First-principles data

Compound  Space group  System  Method  Electron effective mass [m_0]
ordered Sn0.5Si0.5C  P63mc  under uniaxial strain of -1.5% in the [11-20] direction  PBEsol  0.35